DFT results

Calculations on monoclinic RuLi<sub>2</sub>O<sub>3</sub> (P2<sub>1</sub>/m) with DFT (r2SCAN) (remark: the magnetic order is undecided) yield a total magnetic moment per atom of 0.17 μ_B/atom. With DFT (r2SCAN), we obtain for orthorhombic MoTaB<sub>2</sub> (Amm2) a total magnetic moment per atom of 0.00 μ_B/atom. With DFT (r2SCAN), we obtain for tetragonal Bi<sub>2</sub>CuTi<sub>4</sub> (I4/mcm) a total magnetic moment per atom of 0.68 μ_B/atom. Calculations on Zr3In (Pm-3m) with DFT (r2SCAN) yield a total magnetic moment per atom of 0.00 μ_B/atom.